Calculated properties

optB88-vdW predicts that a trigonal FeCo<sub>8</sub>Ni<sub>3</sub>(10-10) slab (P-31m, trigonal) (7.4 Å film) (remark: doubtful: it includes the strain energy of another functional's geometry) has a surface energy σ of 3.0 J/m². r²SCAN predicts that an orthorhombic ZrCuSn(010) slab (Pnma, orthorhombic) (4.3 Å film) has a work function of 4.2 eV. HSE predicts that an I substitutional on Te in coloradoite (mercury telluride) (25% I) has a calculated E<sub>gap</sub> (HOMO-LUMO) of 0.000 eV. SevenNet-l3i5 (machine-learned potential) predicts that a neutral Al vacancy (site 2 of 6) in Al3N2P (Cm) (36-atom cell, from the pure elements) has a defect formation enthalpy ΔH<sub>f</sub> of 2.6 eV. HSE predicts that a Sb substitutional on S (site 2 of 3) in hexagonal Y<sub>3</sub>CuSiS<sub>7</sub> (P6<sub>3</sub>, hexagonal) (1 in 14) has a substitution energy of 3.8 eV. HSE gives the (001) surface of Sc6AlN7 (C2/m) (13.8 Å film) a mean nearest-neighbour distance of 2.097 Å, a vertical distance between the film's topmost and bottommost nuclei of 12.70 Å and a minimum interatomic distance of 2.001 Å. r²SCAN predicts that orthorhombic ordered Al<sub>2</sub>Te<sub>0.5</sub>S<sub>2.5</sub> (Imm2, orthorhombic) (remark: doubtful) has a harmonic mean of the directional hole effective masses of 2.320 m₀. GGA-PBEsol gives an orthorhombic AgAl<sub>3</sub>(010) slab (Pmmn, orthorhombic) (8.0 Å film) (remark: doubtful) a density of electronic states g(E) within roughly 0.2 eV on either side of the Fermi level of 0.347 states/eV per atom. LAK gives a delta-lithium aluminate(110) slab (5.5 Å film) (remark: doubtful: it includes the strain energy of another functional's geometry) a surface energy σ of 2.1 J/m². optPBE-vdW predicts that tetragonal HfTiIr<sub>2</sub>Ni<sub>4</sub>Ge<sub>4</sub> (I4mm, tetragonal) has an average volume per atom of 14 A^3/atom. SOGGA11-X gives tetragonal BeCdSn<sub>2</sub>As<sub>4</sub> (I-42m, tetragonal) a calculated bandgap of 2.0 eV. HSE predicts that a monoclinic Ti<sub>4</sub>MoBi(110) slab (C2/m, monoclinic) (12.9 Å film) has a work function of 3.9 eV.